Computed values

Q: What does HSE06 hybrid DFT give for the Si–Ti complex (Si_Ga–Ti_Ga) in β-Ga2O3 (No. 12) (charge +1, spin 1/2, on the Ga site with 4 O at a mean 1.84 Å and the Ga site with 6 O at a mean 2.00 Å, about Cs symmetry, nucleus: Ga with 6 O at 1.93 to 2.08 Å, 3.07 Å from the atom with the most spin, mean of 2 alike)?
A: The e²qQ/h for ⁶⁹Ga is -7.67 MHz, the asymmetry parameter η is 0.86, the net unpaired spin inside the atomic Voronoi polyhedron is 0.007 electrons, the s contribution to the site's PAW-sphere spin magnetisation is 0.006 electrons, the p-orbital spin population in the atom's PAW sphere is 0.002 electrons and the d contribution to the site's PAW-sphere spin magnetisation is 0.001 electrons.

Q: What does DD-PBE0 on HSE06 geometries give for the As–Zn complex (As_N–Zn_Ga) in hexagonal GaN (charge 0, spin 1/2, about Cs symmetry, nucleus: Ga with 4 N at 1.93 to 1.95 Å, 5.0 Å from the atom with the most spin, mean of 2 alike)?
A: The e²qQ/h for ⁶⁹Ga is -5.30 MHz and the net unpaired spin inside the atomic Voronoi polyhedron is 0.003 electrons.